La4PdZn (F-43m) by DFT (r2SCAN) → La 5d orbital occupancy per atom 2.3, band center ε_5d − E$_{F}$ of occupied La states -1.32 eV, La 4f orbital occupancy per atom 0.1, band center ε_4f − E$_{F}$ of occupied La states -1.33 eV, Pd 4d orbital occupancy per atom 9.1, band center ε_4d − E$_{F}$ of occupied Pd states -3.76 eV
Zr-Fe-Ir-Zn compound ZrFeIr$_{4}$Zn$_{2}$ (#123) by DFT (r2SCAN) → Zn 3d orbital occupancy per atom 10, band center ε_3d − E$_{F}$ of occupied Zn states -7.08 eV
C$_{8}$H$_{13}$NO$_{7}$ (#2) by r2SCAN+rVV10 → N 2p orbital occupancy per atom 3.9, normalized first moment of the occupied N 2p projected density of states about the VBM -6.90 eV
Nb4CN (C2/m) by DFT (r2SCAN) → Nb 4d orbital occupancy per atom 3.9, band center ε_4d − E$_{F}$ of occupied Nb states -2.81 eV, C 2p orbital occupancy per atom 3.2, band center ε_2p − E$_{F}$ of occupied C states -4.74 eV, N 2p orbital occupancy per atom 4.0, band center ε_2p − E$_{F}$ of occupied N states -6.26 eV